Computed values

With r2SCAN+rVV10, we obtain for a free-standing (101) slab of tetragonal (P42/nmc) Hf0.5Zr0.5O2 with 6 cation layers (indexed on a 3.6 × 3.6 × 5.2 Å cell, Hf and Zr in alternate planes, 1×2 cell, bare) (remark: not checked against measurements; it may have no barrier to the lower form; only metastable) a specific surface energy (mean of both faces) of 1.49 J m-2, an energy with respect to the bulk monoclinic (P21/c) phase of 443.9 meV per cation, an energy relative to the most stable structure found for this film of 3 meV per cation and an abs. face-to-face vacuum-level offset of 0.04 eV.